Computed values

## 2H-WSe2 in P63/mmc, interstitial N, in the growth that favours it most
r2SCAN+rVV10 with HSE06 band edges results
formation energy with the Fermi level at midgap: 3.26 eV

## Cu2InGaTe4 (copper indium gallium telluride) in I-42m, tetragonal, interstitial Cu (Cu_i) diffusion, ion charge: 1, path: the easiest
HSE06 on a learned potential's paths results
migration barrier: 0.23 eV

## In3AsP2 in Cc, monoclinic, Vac_P defect, at (0.38, 0.42, 0.13), Wyckoff 4a
r2SCAN+rVV10 with HSE06 band edges results
remark: further charges may be stable
emission FWHM at 300 K for hole capture in charge state -1: 0.27 eV

## ZnHfN2 (zinc hafnium nitride) in I41/amd, tetragonal, (001) surface, outermost layer N, subsurface ZnHf
r2SCAN results
γ_surf: 1.10 J/m^2

## NbCoB2 in Pnma, (100) surface, ending in half a plane of Co over Nb, B, B, B, B, Nb, 2 Co and Nb
r2SCAN results
isotropic part of the surface stress tensor (positive for tension): 3.0 N/m

## Y4Fe3B6 (yttrium iron boride) in C2/m, monoclinic, (110) surface, outermost layer half a plane of B, subsurface Y, Y, 2 B and Fe
r2SCAN results
isotropic part of the surface stress tensor (positive for tension): 2.3 N/m

## wurtzite-stannite SnHgAg2S4, (010) surface, outermost layer Ag2S2, subsurface S
r2SCAN+rVV10 results
γ_surf: 0.31 J/m^2

## Sr2CoN2 (strontium cobalt nitride) in I4/mmm, tetragonal, (101) surface, outermost layer Sr, subsurface N, from the bulk band edges
HSE06 results
IP: 2.69 eV

## HoRh in Pm-3m, (111) surface, ending in half a plane of Rh over Ho
r2SCAN results
γ_surf: 1.59 J/m^2

## zinc-blende InP, Be_In-O_P pair
r2SCAN results
metastable transition level ε(2+/+) measured from the VBM: 0.47 eV

## Ce-Mg-Pt compound CeMgPt in P-62m, hexagonal, (10-11) surface, outermost layer half a plane of Ce, subsurface Mg
r2SCAN results
electron work function: 2.88 eV

## monoclinic ZrO2 in P21/c, monoclinic, Ta_Zr defect
r2SCAN results
transition level ε(+/0) measured from the VBM: 3.87 eV

## Zr-Ti-Ga compound Zr3Ti2Ga3 in P63/mcm, hexagonal, (10-11) surface, outermost layer half a plane of Zr, subsurface TiGa, ZrGa, TiGa and 2 Zr
r2SCAN results
Δz of surface Zr (positive away from the slab center): -0.34 Å

## cubic Y2O3 in Ia-3, Zr on Y's site next to a vacancy of Y
HSE06 results
remark: the host may rearrange around Zr_Y–v_Y(+2); the host may rearrange around v_Y(+1)
binding energy of the complex (positive means attraction) for Zr_Y[+] + Vac_Y[+] ⇌ (Zr_Y–Vac_Y)[2+]: 0.11 eV

## Zn3Te2Se in Cc, monoclinic, N_Te defect, at (0.39, 0.25, 0.64), Wyckoff 4a
HSE06 results
acceptor ionization energy (0/-): 0.06 eV
transition level ε(0/-) measured down from the CBM: 2.17 eV

## LuDyO3 in Ia-3, random alloy
r2SCAN results
mean separation between nearest-neighbor lutetium and oxygen atoms: 2.24 Å
mean separation between nearest-neighbor dysprosium and oxygen atoms: 2.27 Å